Simulation summary

| Formula | Space group | System | Theory | Remark | Hf 4f core-level binding energy shift from the defect-free crystal [eV] | Initial-state contribution to the Hf 4f core-level shift relative to the perfect crystal [eV] | Final-state contribution to the Hf 4f core-level shift relative to the perfect crystal [eV] |
|---|---|---|---|---|---|---|---|
| monoclinic HfO2 | P21/c | interstitial Ni, charge 0, atom: Hf with 7 O at 2.05 to 2.32 Å and 1 Ni at 2.59 Å, 2.6 Å from the defect | r2SCAN ΔSCF | such values missed their lab check, which had only other elements; the frozen core may make Hf's shifts 10 to 20% too large | -0.49 | -0.21 | -0.28 |